PBEsol on HSE06 geometries run on Si3N4 on the polar faces of GaN, N vacancy (charge +1; 4.0 Å into the amorphous Si3N4 from the interface at the N face (000-1) of GaN; nearest its centre are Si at 1.3 Å, N at 2.1 Å and Si at 2.1 Å) in a stack (remark: atoms' shifts narrowly missed their lab check; one small model of the interface) finished: initial-state N 1s binding-energy shift caused by the defect (one atom 2.7 Å from the defect's centre) = 0.63 eV, initial-state N 1s binding-energy shift caused by the defect (one atom 2.8 Å from the defect's centre) = 0.59 eV, initial-state N 1s binding-energy shift caused by the defect (mean over 2 atoms 3.0 Å from the defect's centre, the lower in value of 2 sorts there) = 0.39 eV, initial-state N 1s binding-energy shift caused by the defect (one atom 3.0 Å from the defect's centre, the higher in value of 2 sorts there) = 0.48 eV, initial-state Si 2p binding-energy shift caused by the defect (one atom 3.0 Å from the defect's centre) = 0.80 eV, initial-state Si 2p binding-energy shift caused by the defect (one atom 3.1 Å from the defect's centre) = 0.40 eV
PBEsol on HSE06 geometries run on SiO2 on the polar faces of GaN, N dangling bond (backed by three Ga) with O in place of the N (charge 0; 1.1 Å into the GaN from the interface at the N face (000-1) of GaN; nearest its centre are O at 0.0 Å, Ga at 1.9 Å and Ga at 1.9 Å) in a stack (remark: atoms' shifts narrowly missed their lab check; one small model of the interface) finished: initial-state N 1s binding-energy shift caused by the defect (mean over 4 atoms 3.2 Å from the defect's centre) = 0.07 eV, initial-state O 1s binding-energy shift caused by the defect (one atom 3.2 Å from the defect's centre) = -0.10 eV
PBEsol on HSE06 geometries run on Al₂O₃ on (0001)-oriented GaN, O vacancy (charge 0; 1.1 Å into the amorphous Al2O3 from the interface at the Ga face (0001) of GaN; nearest its centre are Al at 1.7 Å, Ga at 1.8 Å and Al at 2.2 Å) in a stack (remark: atoms' shifts narrowly missed their lab check; one small model of the interface; the glass has partly ordered) finished: initial-state N 1s binding-energy shift caused by the defect (one atom 3.1 Å from the defect's centre) = -0.10 eV, initial-state O 1s binding-energy shift caused by the defect (mean over 2 atoms 3.1 Å from the defect's centre, the lower in value of 2 sorts there) = -0.04 eV, initial-state O 1s binding-energy shift caused by the defect (one atom 3.1 Å from the defect's centre, the higher in value of 2 sorts there) = 0.06 eV, initial-state N 1s binding-energy shift caused by the defect (one atom 3.2 Å from the defect's centre) = -0.22 eV, initial-state O 1s binding-energy shift caused by the defect (one atom 3.2 Å from the defect's centre) = 0.00 eV, initial-state N 1s binding-energy shift caused by the defect (one atom 3.4 Å from the defect's centre) = -0.10 eV